Simulation summary

[r²SCAN+rVV10] unsupported w-GaN(10-10) film (P6_3mc, 6 cation layers), pristine surfaces, ε_biaxial = +2% (remark: not checked against measurements): E_surf (mean of both faces, relative to the equally strained crystal) = 1.95 J m-2, energy relative to the bulk wurtzite (P63mc) phase without strain = 372.5 meV per cation, energy of the equally strained crystal that it was cut from relative to the bulk wurtzite (P63mc) phase without strain = 24.2 meV per cation, magnitude of the vacuum-level step across the film = 0.01 eV